DFT results

Crystal, Space group, System, Method, Result
KAmAsS4, P21/m, -, r2SCAN+rVV10, magnetic moment 0.00 μB per atom
Fe2Pd6Cu, Fmmm, -, r2SCAN meta-GGA, average Fe Bader charge 0.82 e; average Pd Bader charge -0.30 e; average Cu Bader charge 0.17 e
La3Mg2Ga4, C2/m, -, r2SCAN meta-GGA, La 5d projected DOS at the Fermi level (states/eV per La atom) 0.79; La 4f projected DOS at the Fermi level (states/eV per La atom) 0.068; Ga 4s projected DOS at the Fermi level (states/eV per Ga atom) 0.015; Ga 4p projected DOS at the Fermi level (states/eV per Ga atom) 0.39
Fe2Al, I4/mmm, -, r2SCAN meta-GGA, minimum Fe–Fe interatomic distance 2.46 angstrom; shortest Fe–Al distance 2.57 angstrom
AgAlCr4Se8, F-43m, -, r2SCAN meta-GGA, magnetic moment 0.86 μB per atom
Co7Ni2Ir, C2/m, 193Ir Mössbauer parameters, r2SCAN meta-GGA, Ir IS vs. Ir metal 0.97 mm/s
Au2Zn3Al, Cmcm, -, r2SCAN meta-GGA, DOS(EF) (with SOC) 0.21 per eV per atom
La2HgGe2, P4/mbm, -, r2SCAN meta-GGA, worst-axis ρ0λ 28.3 ×10⁻¹⁶ Ω m²
Sr2Ir4GaSi3, P-4m2, -, r2SCAN meta-GGA, worst-axis ρ0λ 32.8 ×10⁻¹⁶ Ω m²
RbAuSeS2, C2/c, -, r2SCAN+rVV10, cell volume per atom 27.5 Å^3/atom
CeRhPbH2, P63/mmc, -, r2SCAN meta-GGA, magnetic moment at the Ce site 0.98 Bohr magnetons
Ba3Mg2Au4Zn2, P-3m1, -, r2SCAN meta-GGA, Ba 5p orbital occupancy per atom 6.0; occupied Ba 5p band center relative to the Fermi level -14.01 eV; Au 5d orbital occupancy per atom 9.8; occupied Au 5d band center relative to the Fermi level -4.79 eV; Zn 3d orbital occupancy per atom 10; occupied Zn 3d band center relative to the Fermi level -7.57 eV